Task: estimate the revPBE result for cubic perovskite AgTaO₃ (-3% biaxial strain in the (001) plane).
Answer: hole mass (harmonic mean over directions) 0.841 m_e

Task: estimate the LDA result for CsInO₂ in #194 (at 4 GPa).
Answer: hole mass (harmonic mean over directions) 0.893 m_e

Task: estimate the vdW-DF-C09 result for Sr₂TiSnO₆ in #123 (at 4 GPa) (remark: doubtful).
Answer: hole mass (harmonic mean over directions) 1.242 m_e

Q: What does LDA give for In₂GaAl₂Sb₅ in #8?
A: The hole mass (harmonic mean over directions) is 0.078 m_e.

Q: What does PBE give for Lu₂YAlO₆ in #87 (on the lattice of Lu2ScAlO6) (remark: doubtful)?
A: The hole mass (harmonic mean over directions) is 1.775 m_e.

Task: estimate the LDA result for Sn₄SSeTe₂ in #6.
Answer: hole mass (harmonic mean over directions) 0.178 m_e

Q: What does WC give for HgZnS₂ in #186?
A: The hole mass (harmonic mean over directions) is 0.197 m_e, the elastic constant C12 is 52.42 GPa, the elastic constant C13 is 50.81 GPa and the elastic constant C33 is 116.8 GPa.

Q: What does PBEsol give for PbMgSSe in #160?
A: The hole mass (harmonic mean over directions) is 0.283 m_e.

Q: What does LDA give for YAl₅N₆ in #156 (+4.5% biaxial strain in the (11-20) plane) (remark: doubtful)?
A: The hole mass (harmonic mean over directions) is 0.832 m_e.

Task: estimate the PBE+D3(BJ) result for InGa₅Al₂Te₈ in #156 (remark: doubtful: the gap is so narrow that the bands may be inverted).
Answer: hole mass (harmonic mean over directions) 0.192 m_e

Q: What does rev-vdW-DF2 give for WMo₃Te₈ in #25 (remark: doubtful)?
A: The hole mass (harmonic mean over directions) is 1.518 m_e.

Q: What does revPBE+D3 give for α-LiBO₂ (-0.75% uniaxial strain along [001]) (remark: doubtful)?
A: The hole mass (harmonic mean over directions) is 2.314 m_e.

Q: What does TPSS give for M'-YTaO₄ in #13?
A: The hole mass (harmonic mean over directions) is 1.868 m_e.

Task: estimate the RPBE result for brookite TiO2 in Pbca (+0.5% biaxial strain in the (001) plane).
Answer: hole mass (harmonic mean over directions) 1.520 m_e
Experimentally, unstrained TiO2 (anatase, I41/amd) has a hole mass of 0.8 m_e.

Task: estimate the PBEsol result for Ge2SnSiO8 in Pm.
Answer: hole mass (harmonic mean over directions) 1.342 m_e

Q: What does rev-vdW-DF2 give for W₃MoSe₄Te₄ in #6 (-1.2% uniaxial strain along [100]) (remark: doubtful)?
A: The hole mass (harmonic mean over directions) is 0.583 m_e.

Task: estimate the LDA (VWN) result for a 2D form of Pb₂SSe (+0.5% biaxial strain in its plane) (remark: doubtful).
Answer: hole mass (harmonic mean over directions) 0.171 m_e

Task: estimate the PBEsol result for MnO in #166.
Answer: hole mass (harmonic mean over directions) 0.692 m_e and largest spin moment on one atom 4.263 μB
In experiments on it, the ordered moment is 4.7 μB (NaCl type, rhombohedrally distorted, for Mn).

Q: What does r2SCAN give for BaPbZr₂O₆ in #121?
A: The hole mass (harmonic mean over directions) is 1.217 m_e.

Q: What does PBEsol give for MgZn₅Se₃Te₃ in #156 (+3.38% shear strain between [11-20] and [0001])?
A: The hole mass (harmonic mean over directions) is 0.240 m_e, the energy relative to the unstrained cell is 1.566 meV/atom and the shear stress is 0.571 GPa.

Task: estimate the mBJ result for CaSnO₃ in #221 (on the lattice of CaTiO3) (remark: doubtful).
Answer: hole mass (harmonic mean over directions) 1.148 m_e

Q: What does r2SCAN+rVV10 give for ScIn3O6 in R3 (on the lattice of In3GaO6) (remark: doubtful)?
A: The hole mass (harmonic mean over directions) is 1.833 m_e.

Q: What does LDA give for Sr₂CP₂Cl₂ in #12 (-3% biaxial strain in the (001) plane)?
A: The hole mass (harmonic mean over directions) is 0.737 m_e, the energy relative to the unstrained cell is 4.894 meV/atom and the mean in-plane stress, positive in tension is -1.063 GPa.

Q: What does r2SCAN give for a 2D form of Bi₂ScSbTe₆?
A: The hole mass (harmonic mean over directions) is 0.933 m_e.

Q: What does PBE give for VTaO₄ in #36 (remark: not the ground state; doubtful)?
A: The hole mass (harmonic mean over directions) is 5.959 m_e and the largest spin moment on one atom is 1.535 μB.

Task: estimate the PBEsol result for Al₂ScN₃ in #156 (+4.5% uniaxial strain along [1-100]) (remark: doubtful).
Answer: hole mass (harmonic mean over directions) 2.351 m_e

Task: estimate the PBEsol result for GeSi₂O₆ in #5 (+1.5% uniaxial strain along [001]) (remark: doubtful).
Answer: hole mass (harmonic mean over directions) 3.705 m_e

Q: What does GFN1-xTB (tight binding) give for GeSi2N4 in P21/m?
A: The hole mass (harmonic mean over directions) is 2.071 m_e.

Q: What does PBEsol give for TiSi₂O₆ in #21 (at 3 GPa)?
A: The hole mass (harmonic mean over directions) is 2.041 m_e.

Q: What does PBEsol give for Fe₂Si₃ in #116 (+1.5% uniaxial strain along [100], other dimensions held) (remark: doubtful: the gap is so narrow that the bands may be inverted)?
A: The hole mass (harmonic mean over directions) is 0.587 m_e.

Task: estimate the PBEsol result for rhombohedral BaTiO₃ (+1.5% biaxial strain in the (0001) plane) (remark: doubtful: the result may have an error that comes from the set-up or the analysis).
Answer: hole mass (harmonic mean over directions) 1.305 m_e

Q: What does r2SCAN+rVV10 give for Pb₃HfTi₂O₉ in #65 (at 2 GPa) (remark: doubtful)?
A: The hole mass (harmonic mean over directions) is 0.480 m_e.